Calculated properties

When a self-localized electron in double perovskite Ba2ScTaO6 is calculated with r2SCAN meta-GGA (remark: no self-trapped carrier was found), the trapping energy is 0.00 eV. We ran r2SCAN with HSE06 band edges on O on Sb's site in half-Heusler ScPtSb (space group F-43m) (in the growth that favours it most) and found that its formation energy with Fermi level in mid gap is 4.55 eV.